## tetragonal MgHfSb (P4/nmm)
PET-MAD-S 1.6 (machine-learned potential) results
bulk modulus: 71 GPa

## SrCaSeS3 (Aem2)
DFT-PBEsol results
bulk modulus: 55 GPa

## tetragonal TaNbCrFe (P4mm)
DFT-PBEsol results
bulk modulus: 234 GPa

## monoclinic ZnN$_6$ (C2)
PET-OMAD-S (machine-learned potential) results
bulk modulus: 14 GPa